Q: What does r²SCAN+rVV10 with HSE06 band edges give for monolayer antimonene on Zr(0001) (remark: the sheet didn't stay whole; this method failed a lab check: a barrier's change between two contacts, against spectra)?
A: The electron injection barrier is 0.973 eV and the hole injection barrier is 0.497 eV.

Task: estimate the HSE06 with r²SCAN's spin-orbit shift result for BiOBr/CdI2 bilayer.
Answer: computed energy gap of CdI2 3.12 eV and computed energy gap of BiOBr 3.08 eV

Task: estimate the r²SCAN+rVV10 with HSE06 band edges result for Fd-3m Ca2Ta2O7(100) on P4/mmm TlAlF4(001).
Answer: valence band offset ΔEv (positive if lower in TlAlF4) 1.59 eV and conduction band offset ΔEc (positive if lower in TlAlF4) 0.0386 eV

Task: estimate the r²SCAN+rVV10 with HSE06 band edges result for cubic BaO(100) grown on trigonal Sm2O2S(0001), coincidence cell 3 (remark: 4f levels left out).
Answer: valence band offset ΔEv (positive if lower in Sm2O2S) 0.537 eV and conduction band offset ΔEc (positive if lower in Sm2O2S) -0.169 eV

Task: estimate the r²SCAN+rVV10 result for a rhombohedral Sb(0001)/cubic ZnS(111)B stack, coincidence cell 3.
Answer: minimum interfacial distance 2.59 Å and interface dipole -0.555 eV

Task: estimate the r²SCAN with HSE06 band edges result for a Bi/In2AsP(001) Schottky contact (remark: this method failed a lab check: a barrier's change between two contacts on one III–V crystal; this method failed a lab check: a barrier's change between two nitrides or other such compounds on Si or Ge).
Answer: electron injection barrier 0.178 eV and hole injection barrier 0.573 eV

Task: estimate the r²SCAN+rVV10 result for a cubic KCl(100)/tetragonal Cu2ZnGeTe4(001) stack.
Answer: interfacial work of separation 0.328 J m-2, minimum interfacial distance 2.36 Å and interface dipole -1.38 eV

Q: What does r²SCAN+rVV10 give for a tetragonal Sn(110)/cubic ZnS(110) stack (remark: this method failed a lab check: work of separation)?
A: The interfacial work of separation is 0.629 J m-2.